DFT results

| crystal | case | method | remark | transition level above valence band of amorphous InGa3Zn2O8 (+4/+3) [eV] |
|---|---|---|---|---|
| W on Ga's site with added H near the interface of amorphous HfO2 on amorphous InGa3Zn2O8 | 5.8 Å into the amorphous InGa3Zn2O8 from interface 1 | HSE06 | one site in one model; the glass itself may hold the carrier; includes a wider rearrangement of the stack; this method missed its lab check | 2.67 |